DFT results

Q: What does r²SCAN, from the elastic constants give for InAlO3 (P63/mmc)?
A: The longitudinal sound speed of a polycrystal is 7.65 km/s, the shear sound speed of a polycrystal is 4.13 km/s and the Debye temperature from the elastic constants is 617 K.

Q: What does r²SCAN, from the elastic constants give for beta-aluminum titanate?
A: The longitudinal sound speed of a polycrystal is 9.59 km/s, the shear sound speed of a polycrystal is 5.31 km/s and the Debye temperature from the elastic constants is 811 K.